Computed values

As1 Sc8 Si3 Te4 (space group R-3m)
functional: r2SCAN
⟨V_Bader⟩(Sc): 11.9 Å^3
⟨V_Bader⟩(Si): 31.8 Å^3
⟨V_Bader⟩(As): 31.5 Å^3
⟨V_Bader⟩(Te): 36.9 Å^3

B1 Se2 Zr3 (space group Fddd)
functional: r2SCAN
⟨V_Bader⟩(Zr): 14.5 Å^3
⟨V_Bader⟩(B): 17.8 Å^3
⟨V_Bader⟩(Se): 25.7 Å^3

N1 Sc1 Zr3 (space group Pm-3m)
functional: r2SCAN
⟨V_Bader⟩(Sc): 13.6 Å^3
⟨V_Bader⟩(Zr): 22.7 Å^3
⟨V_Bader⟩(N): 13.7 Å^3

Fe1 Ir1 O6 Sc1 (space group P-31c)
functional: r2SCAN+U
⟨V_Bader⟩(Fe): 7.8 Å^3
⟨V_Bader⟩(Sc): 8.1 Å^3
⟨V_Bader⟩(Ir): 10.6 Å^3
⟨V_Bader⟩(O): 11.9 Å^3

Br2 Nb1 S2 (space group C2/m)
functional: r2SCAN+rVV10
⟨V_Bader⟩(Nb): 12.4 Å^3
⟨V_Bader⟩(S): 23.7 Å^3
⟨V_Bader⟩(Br): 30.7 Å^3

Fr2KCrF6 (space group Fm-3m)
functional: r2SCAN+U
⟨V_Bader⟩(Fr): 36.6 Å^3
⟨V_Bader⟩(K): 18.3 Å^3
⟨V_Bader⟩(Cr): 7.5 Å^3
⟨V_Bader⟩(F): 14.9 Å^3

FeNi2 (space group C2/m)
functional: r2SCAN
⟨V_Bader⟩(Fe): 10.6 Å^3
⟨V_Bader⟩(Ni): 11.2 Å^3

Zr2TaSe6 (space group C2/m)
functional: r2SCAN+rVV10
⟨V_Bader⟩(Zr): 13.2 Å^3
⟨V_Bader⟩(Ta): 13.7 Å^3
⟨V_Bader⟩(Se): 30.6 Å^3

Ge2 S1 Se1 (space group P2_1/m)
functional: r2SCAN+rVV10
⟨V_Bader⟩(Ge): 19.1 Å^3
⟨V_Bader⟩(Se): 26.9 Å^3
⟨V_Bader⟩(S): 24.4 Å^3

Cs3 Fe1 S3 (space group Cmce)
functional: r2SCAN+rVV10
⟨V_Bader⟩(Cs): 37.9 Å^3
⟨V_Bader⟩(Fe): 11.5 Å^3
⟨V_Bader⟩(S): 35.5 Å^3

MgHfO3 (space group Pnma)
functional: r2SCAN
⟨V_Bader⟩(Mg): 5.1 Å^3
⟨V_Bader⟩(Hf): 9.8 Å^3
⟨V_Bader⟩(O): 13.8 Å^3

Ge2 Ir1 Sc2 (space group C2/m)
functional: r2SCAN
⟨V_Bader⟩(Sc): 11.4 Å^3
⟨V_Bader⟩(Ir): 24.7 Å^3
⟨V_Bader⟩(Ge): 21.5 Å^3

Na2Sn3Te6 (space group C2/m)
functional: r2SCAN+rVV10
⟨V_Bader⟩(Na): 10.2 Å^3
⟨V_Bader⟩(Sn): 21.7 Å^3
⟨V_Bader⟩(Te): 44.4 Å^3

Ir1 Ni2 Zn6 (space group P-3m1)
functional: r2SCAN
⟨V_Bader⟩(Ni): 12.5 Å^3
⟨V_Bader⟩(Ir): 18.7 Å^3
⟨V_Bader⟩(Zn): 12.0 Å^3

Al3 Co4 Ta1 (space group I4/mmm)
functional: r2SCAN
⟨V_Bader⟩(Ta): 13.1 Å^3
⟨V_Bader⟩(Co): 16.8 Å^3
⟨V_Bader⟩(Al): 5.7 Å^3

C1 Co4 Ga2 Mn2 (space group I4/mmm)
functional: r2SCAN
⟨V_Bader⟩(Mn): 10.3 Å^3
⟨V_Bader⟩(Co): 11.7 Å^3
⟨V_Bader⟩(Ga): 12.8 Å^3
⟨V_Bader⟩(C): 8.3 Å^3